wz-ZnO(101̄0) (bare, then O exchanged for 2 Cl, 1.5/nm²), recoil ejection of ZnCl from the surface, single trajectory, E_recoil = 6.541 eV, ZnCl with its bridging ligands kicked collectively along the outward normal, 2 Zn–O + 1 Zn–Cl + 2 Cl–Zn bonds to the surface, Zn depth 2.85 Å below the top atom, cell area 1.34 nm², 0 K, leaving fragment = kicked atoms + ligands still attached − any lost
functional: r²SCAN molecular dynamics
kinetic energy of the departing fragment along the normal (at 15.69 fs): 5.46 eV
kinetic energy of the departing fragment along the normal (at 33.17 fs): 3.95 eV
kinetic energy of the departing fragment along the normal (at 51.17 fs): 3.11 eV
kinetic energy of the departing fragment along the normal (at 72.17 fs): 2.32 eV
kinetic energy of the departing fragment along the normal (at 99.17 fs): 1.54 eV
kinetic energy of the departing fragment along the normal (at 129.17 fs): 1.28 eV